First-principles data

hexagonal Rb3TaF8 (No. 186) by r²SCAN => formation enthalpy -3.38 eV atom⁻¹
orthorhombic ZrRhPtAu (No. 47) by r²SCAN => 4d orbital population per Zr atom (occupied states) 2.9, occupied Zr 4d band center relative to the Fermi level -4.15 eV, 4d orbital population per Rh atom (occupied states) 8.4, occupied Rh 4d band center relative to the Fermi level -3.06 eV, 5d orbital population per Pt atom (occupied states) 9.0, occupied Pt 5d band center relative to the Fermi level -4.27 eV
Ba2AlSbAs (P21/m) by r2SCAN+rVV10 => interband imaginary permittivity ε″ at 3 eV 9.5, interband imaginary permittivity ε″ at 5 eV 7.7
triclinic Co(VO)2(PO4)2·4H2O (No. 2) by r2SCAN+U => mean combined spin moment of each Co atom and the polarization it induces 3 μB, mean combined spin moment of each V atom and the polarization it induces 1 μB
orthorhombic C3H10ClNO3 (No. 19) by HSE => calculated E_g 6.82 eV
tetragonal Ba2PdPt4Ge3 (No. 115) by r²SCAN => 4s orbital population per Ge atom (occupied states) 1.6, occupied Ge 4s band center relative to the Fermi level -8.82 eV, 4p orbital population per Ge atom (occupied states) 2.9, occupied Ge 4p band center relative to the Fermi level -3.60 eV
RbAgCuCl5 (C2/c) by r2SCAN+U+rVV10 => distance to the convex hull 87 meV atom⁻¹, volumetric mass density 3.48 g/cc
tetragonal Y4P3Se (No. 139) by r²SCAN => plasma frequency 3.93 eV, Fermi-surface rms average of v_F 8.29 ×10⁵ m/s, ρ_0 × λ 26.5 ×10⁻¹⁶ Ω m², lowest plasma frequency ω_p 3.76 eV, ħω_p (max) 4.01 eV, figure of merit ρλ along the optimal transport axis 25.4 ×10⁻¹⁶ Ω m²
monoclinic ordered Cd0.5Zn0.5Cl2 (No. 12) by r2SCAN+rVV10 => electron effective mass along c 0.35 m₀, m_e* along b 0.36 m₀, electron effective mass perpendicular to the bc plane 0.46 m₀
monoclinic K3InPu2S6 (No. 12) by r2SCAN+rVV10 => magnetic moment 0.00 μB per atom
monoclinic C6H6BFO2 (No. 14) by r2SCAN + SOC => VB spin splitting 0.00 meV, valence-band linear Rashba/Dresselhaus spin-splitting coefficient 0.00 eV Å, conduction-band spin splitting Δ_c 0.00 meV, CB spin-splitting coefficient α 0.00 eV Å
tetragonal Cs3HF2 (No. 139) by r2SCAN+rVV10 => cell volume per atom 27.3 Å^3/atom
tetragonal Zr2Cu (No. 140) by r²SCAN => V_zz at the Zr nucleus -8.22 ×10²¹ V/m², Zr quadrupolar asymmetry parameter η_Q 0.47, unsigned quadrupole coupling constant (QCC) of Zr 35.0 MHz, highest-frequency Zr NQR line 10.1 MHz, V_zz at the Cu nucleus 1.48 ×10²¹ V/m², Cu quadrupolar asymmetry parameter η_Q 0.00
Pr4Bi3 (I-43d) by r2SCAN+rVV10 (remark: 4f levels left out) => calculated band gap with SOC 0.00 eV
orthorhombic La3N2Cl3 (No. 63) by r2SCAN+rVV10 => shortest La–N bond length 2.34 Å, shortest La–Cl bond length 2.86 Å
trigonal GdScCCl2 (No. 156) by r2SCAN+rVV10 => m_n* parallel to the (001) plane 0.38 m₀, electron effective mass along c 2.7 m₀
monoclinic C12H16CdN2O8 (No. 12) by r2SCAN + SOC => VB spin splitting 0.00 meV, valence-band linear Rashba/Dresselhaus spin-splitting coefficient 0.00 eV Å, conduction-band spin splitting Δ_c 0.00 meV, CB spin-splitting coefficient α 0.00 eV Å
tetragonal CaLa2Ta2N6 (No. 139) by r²SCAN => average Ca Bader charge 1.54 e, average La Bader charge 1.90 e, average Ta Bader charge 2.45 e, average N Bader charge -1.70 e
Fe5Al2Si (I4/mmm) by r²SCAN => calculated E_g 0.00 eV
triclinic Cu3ZnV4O14 (No. 1) by r²SCAN => distance to the convex hull 2 meV atom⁻¹, crystal binding energy relative to isolated atoms 5.23 eV atom⁻¹, volumetric mass density 3.89 g/cc
rhombohedral Zr3Al4C6 (No. 166) by r²SCAN => average Zr Bader charge 2.02 e, average Al Bader charge 2.37 e, average C Bader charge -2.59 e
Lu5Si3B (P63/mcm) by r²SCAN => 5d orbital population per Lu atom (occupied states) 2.2, occupied Lu 5d band center relative to the Fermi level -2.54 eV, 4f orbital population per Lu atom (occupied states) 14, occupied Lu 4f band center relative to the Fermi level -4.55 eV, 3p orbital population per Si atom (occupied states) 3.1, occupied Si 3p band center relative to the Fermi level -2.24 eV
tetragonal La2NiRhB2N2 (No. 115) by r²SCAN => bulk modulus B_0 168 GPa
tetragonal LaMnRuSi2 (No. 119) by r²SCAN => volume magnetization μ_0M 0.36 T, Fermi-level spin polarization 33 %
orthorhombic Zr5Si2Bi2 (No. 64) by r²SCAN => bare Drude plasma energy 2.16 eV, minimum unscreened ħω_p over polarizations 1.65 eV, energy of the lowest-lying plasmon 17.07 eV, solar-weighted absorptance of an optically thick sample 48 %, daylight transmittance of a 10 nm film 30 %, hyperbolic window width 0.00 eV
rhombohedral Zr2PdAl3 (No. 166) by r²SCAN => cell volume per atom 17.4 Å^3/atom
tetragonal NaMg4V3O12 (No. 122) by r²SCAN => energy separation ΔE to the next valence band 0.00 eV
monoclinic BiTa(P2O7)2 (No. 14) by r2SCAN shifted to the HSE06 gap => b-axis refractive index at 589 nm 1.70, 589 nm refractive index for polarization 27° off the c-axis 1.70, real part of the refractive index at 589 nm with the electric field 26° off the a axis 1.74
orthorhombic CePaTe4 (No. 44) by HSE => calculated E_g 0.00 eV
rhombohedral Li2PdTeO6 (No. 146) by r²SCAN => energy separation ΔE to the next valence band 0.07 eV
SmPdIn (P-62m) by r²SCAN => bare Drude plasma energy 3.56 eV, minimum unscreened ħω_p over polarizations 2.89 eV, solar-weighted absorptance of an optically thick sample 45 %, daylight transmittance of a 10 nm film 25 %, average interband dielectric loss factor ε″ over the 800–2500 nm band 27
tetragonal Ca2RuIrSi2 (No. 115) by r²SCAN => worst-axis ρ_0λ 37.8 ×10⁻¹⁶ Ω m²